amorphous Ga-Zn oxide (Ga:Zn = 1:2), Zn atom (bonded to 4 O at 1.92 to 2.03 Å), defect-free, quenched sample 4; r2SCAN with semicore states (remark: such values missed their lab check; a learned potential made the glass; the sign means little, as η is near 1); quadrupole coupling C_Q of ⁶⁷Zn 17.8 MHz